Task: estimate the r²SCAN+rVV10 result for rhombohedral KCmSe2 in R-3m.
Answer: ΔH_f -1.95 eV per atom

Task: estimate the r²SCAN+rVV10 result for Sr2GeTeSe5 in Cmc21.
Answer: ΔH_f -1.09 eV per atom

Task: estimate the r2SCAN meta-GGA result for tetragonal La2Pd3PtP4 in P-4m2.
Answer: ΔH_f -1.07 eV per atom

Task: estimate the r2SCAN meta-GGA result for orthorhombic NbRhZn in Imm2.
Answer: ΔH_f -0.37 eV per atom

Task: estimate the r²SCAN+rVV10 result for rhombohedral Rb2HI in R-3m.
Answer: ΔH_f -0.95 eV per atom

Q: What does r2SCAN meta-GGA give for tetragonal Rh2PtAl3 in P4/mmm?
A: The ΔH_f is -1.09 eV per atom.

Q: What does r²SCAN+rVV10 give for orthorhombic Rb2FeTe2 in Ibam?
A: The ΔH_f is -0.83 eV per atom.

Task: estimate the r²SCAN+rVV10 result for tetragonal Rb5I4Br in I4/mmm.
Answer: ΔH_f -1.76 eV per atom

Task: estimate the r²SCAN+rVV10 result for Rb2KGaSb2 in Ibam.
Answer: ΔH_f -0.54 eV per atom

Task: estimate the r2SCAN meta-GGA result for monoclinic Ho(CH3ON)2(HCO2)3 in C2.
Answer: ΔH_f -1.07 eV per atom

Q: What does r2SCAN meta-GGA give for CaAuAl in P4/nmm?
A: The ΔH_f is -0.71 eV per atom.

Task: estimate the r²SCAN+rVV10 result for SrPtSb in P63/mmc.
Answer: ΔH_f -1.05 eV per atom

Q: What does r²SCAN+rVV10 give for monoclinic Hg11Ga4P4Cl16 in C2/m?
A: The ΔH_f is -0.88 eV per atom.

Q: What does r2SCAN meta-GGA give for monoclinic ScPd6Sb2 in C2/m?
A: The ΔH_f is -0.59 eV per atom.

Task: estimate the r2SCAN meta-GGA result for hexagonal Co2VGe in P63/mmc.
Answer: ΔH_f -0.12 eV per atom

Q: What does r²SCAN+rVV10 give for Tl2PbIn2Br6 in C2/m?
A: The ΔH_f is -0.85 eV per atom.

Task: estimate the r²SCAN+rVV10 result for alpha-N in Pa-3.
Answer: ΔH_f -0.05 eV per atom

Task: estimate the r²SCAN+U result for tetragonal MnO2 in I4/m.
Answer: ΔH_f -1.83 eV per atom
When MnO2 (phase not stated) is measured, the formation enthalpy is -520 kJ/mol (298 K).

Q: What does r²SCAN+rVV10 give for rhombohedral InTi4Te8 in R3m?
A: The ΔH_f is -0.77 eV per atom.

Task: estimate the r2SCAN meta-GGA result for orthorhombic YNbPt2Sn2 in Pmn21.
Answer: ΔH_f -0.94 eV per atom

Task: estimate the r²SCAN+rVV10 result for triclinic B8P4Br6 in P-1.
Answer: ΔH_f -0.20 eV per atom

Task: estimate the r2SCAN meta-GGA result for AgI3O8 in I-4.
Answer: ΔH_f -0.27 eV per atom

Q: What does r2SCAN meta-GGA give for LiMgBeH5 in C2/c?
A: The ΔH_f is -0.26 eV per atom.

Q: What does r²SCAN+rVV10 give for rhombohedral La2GeBr2 in R-3m?
A: The ΔH_f is -1.73 eV per atom.